Compound, Symmetry, Case, Functional, Remark, Result
Ni4CuAgAl6, C2/m, -, DFT (LDA), doubtful: it includes the strain energy of another functional's geometry, ΔE_mix vs. Cmmm Ni2CuAl3 and Cmmm Ni2AgAl3 8.067 meV/atom
VCuNi, P-6m2, -, DFT-HSE06, -, formation energy from the elements 0.14 eV per atom
Sr2SeF2, I4/mmm, -, DFT-PBEsol, -, hole effective mass m_h* harmonically averaged over directions 0.829 m_e; G_VRH 24.79 GPa; Young's modulus (Voigt–Reuss–Hill average) 64.66 GPa; elastic stiffness coefficient c11 115.5 GPa; elastic stiffness coefficient c12 20.30 GPa
Mg3InN3, P4/mmm, -, HISS, -, wavenumber of the lowest-lying optical phonon at the Brillouin zone centre (negative if imaginary) 106.0 cm-1
InBrI2, P-1, -, DFT (LDA), -, mean atomic volume 39.1 Å³ per atom
CdInGaSe2Te2, C2, -2.4% [001] uniaxial strain, DSH, -, computed lowest direct bandgap 2.031 eV
TaCu2Al, P4/mmm, lattice parameters set to TaRh2Al values, PET-OMat-S (machine-learned potential), -, wavenumber of the lowest-lying optical phonon at the Brillouin zone centre (negative if imaginary) 121.1 cm-1
NiPtAl2, P4/mmm, -1.6% [001] uniaxial strain, DFT-r2SCAN, -, mean atomic volume 13.2 Å³ per atom
Hg3Ga3Sb2AsTe3, Cm, -, HISS+SOC, doubtful: it includes the strain energy of another functional's geometry, ΔE_mix vs. R3m HgGaSbTe and R3m HgGaAsTe -1.453 meV/atom
Ga2Al2As3Sb, Cmm2, -, DFT-r2SCAN, -, formation energy from the elements -0.44 eV per atom
MnCo, Pm-3m, -, v2-sregTM, -, computed band gap 0.00 eV
RbKH2, R3m, -, SevenNet-0 (machine-learned potential), without LO-TO splitting, top zone-centre optical mode 655 cm-1
Co6N, P-31m, -, PBEsol+DMFT, -, largest paramagnetic-state d-shell local moment at long times 0.794 μ_B; highest instantaneous on-site magnetic moment of the d electrons 1.640 μ_B; mass enhancement factor 2.375
Cu2ZrTe3, C2/m, at 2 GPa, MACE-MPA-0 (machine-learned potential), without LO-TO splitting, top zone-centre optical mode 201 cm-1
PdAuIn2, P-3m1, +3% biaxial strain in the (0001) plane, HSE12, -, mean atomic volume 22.4 Å³ per atom
NaScS2, R3m, -, DFT-PBEsol, -, elastic stiffness coefficient c13 23.96 GPa; elastic stiffness coefficient c33 101.6 GPa; elastic stiffness coefficient c44 17.37 GPa; ν_VRH 0.275; longitudinal wave velocity of the polycrystalline aggregate 5.855 km s⁻¹; v_t (polycrystal) 3.263 km s⁻¹
IrCuGa4, I422, -, DFT-PBEsol, -, bulk elastic modulus 130 GPa
CsAgCdTe2, I-4m2, -, MS2, -, computed band gap 1.23 eV
In3B2As5, I-4m2, -, PET-MAD-S 1.6 (machine-learned potential), -, elastic stiffness coefficient c44 45.30 GPa; ν_VRH 0.276; empirically estimated Vickers hardness 6.093 GPa; longitudinal wave velocity of the polycrystalline aggregate 4.803 km s⁻¹; v_t (polycrystal) 2.671 km s⁻¹; Θ_D (elastic) 317.3 K
Ba2AuAs, R-3m, -, DFT-HSE06, -, computed band gap 1.20 eV
Na2AgTlBr3Cl3, P1, -, DFT-r2SCAN, -, m_e* 0.51 m_e
Sc2S3, C2/m, "-2.25% uniaxial strain along [010], other dimensions held", DFT-r2SCAN, without LO-TO splitting, top zone-centre optical mode 385 cm-1
In4BSb5, Imm2, +0.5% biaxial strain in the (001) plane, DFT-PBEsol, -, average DOS within approximately ±0.2 eV of the Fermi level 0.064 states/eV per atom; elastic strain energy 0.312 meV/atom; mean in-plane normal stress in the tension-positive convention 0.338 GPa
Cs2AgRhF6, Fm-3m, lattice parameters set to Cs2KRhF6 values, DFT-r2SCAN, -, "wavenumber of the lowest-lying optical phonon at the Brillouin zone centre (negative if imaginary) 63.01 cm-1; mean electronic dielectric constant ε_∞ 2.891; n_avg (long-wavelength limit, mean over directions) 1.700; optical anisotropy Δn (n_e − n_o) 0.000"